Calculated properties

formula, space group, case, expt., functional, result
BaGeTeO6, P312, -, -, r2SCANh, net magnetization 0.00 Bohr magnetons per atom
AgInSe2, Ibam, -, "AgInSe2 (I-42d): formation enthalpy = -241.8 kJ/mol, or -0.6265 eV/atom", r2SCAN+rVV10, E_form -0.40 eV atom⁻¹
LiAlS2, I-42d, -, -, HSE06, calculated band-gap energy 4.55 eV
Cu2MnF6, P21/c, -, -, a test of r2SCAN's magnetic order (no splitting calculated), mean AM spin splitting at the HSE06 level 0.000 eV
RbBa2Br5, I4/mcm, -, -, r2SCAN+rVV10, density 4.50 g/cm^3; formation energy with respect to competing phases 31 meV per atom; cohesive energy of the solid 3.97 eV atom⁻¹
PdAl2Cl8, P21/c, -, -, r2SCAN+rVV10, E_form -1.50 eV atom⁻¹
CuTi2O5, Cc, -, -, r2SCAN+U, E_form -2.60 eV atom⁻¹
hexagonal Mg3BN3, -, compare: mixture, -, BEEF-vdW, BEEF-vdW formation energy -0.873 eV atom⁻¹; Bayesian error estimate for the energy of formation (BEEF-vdW) 0.274 eV atom⁻¹; spread of ΔE = E − E(competing-phase mixture) 51 meV per atom; fraction of ensemble samples in which its formation from the competing phases is energetically favourable 59 %